Calculated properties

C22H34Co2N2O20 in P-1 by r²SCAN+rVV10 => electron density of states mass 11 m_e, effective density of conduction states at 300 K 9.8e+20 per cm³, distance to the next conduction band of its spin 0.10 eV, distance to the conduction bottom of the other spin 0.16 eV, hole density of states mass 12 m_e, effective density of valence states at 300 K 1e+21 per cm³
Ga3Cr4Zr2N3 in C2/c by DFT-r2SCAN => field gradient Vzz (Zr) -2.92 ×10²¹ V/m², field gradient's asymmetry (Zr) 0.12, quadrupole coupling size (Zr) 12.4 MHz, highest NQR line (Zr) 3.72 MHz
AlPt2TiLa in I-4m2 by DFT-r2SCAN => volume 20 Å³ per atom
Ga2RuMgBa in P4/mmm by DFT-r2SCAN => field gradient Vzz (Ba) -0.51 ×10²¹ V/m², field gradient's asymmetry (Ba) 0.00, quadrupole coupling size (Ba) 2.89 MHz, highest NQR line (Ba) 1.44 MHz, field gradient Vzz (Mg) -4.38 ×10²¹ V/m², field gradient's asymmetry (Mg) 0.00
CaFeVP4O14 in P1 by r²SCAN+U => energy of formation -2.5 eV per atom
Pd2SbO6 in P42/mnm by DFT-r2SCAN => mean interband ε2 from 800 to 2500 nm 13
Ga2La4P in C2/m by DFT-r2SCAN => field gradient Vzz (Ga) 2.93 ×10²¹ V/m², field gradient's asymmetry (Ga) 0.35, quadrupole coupling size (Ga) 12.1 MHz, highest NQR line (Ga) 6.17 MHz, field gradient Vzz (P) 0.99 ×10²¹ V/m², field gradient's asymmetry (P) 0.36
Pu2Br2F3 in C2/m by r²SCAN+U => sizes of spin moments (with spin-orbit coupling, Pu) 4.63 μB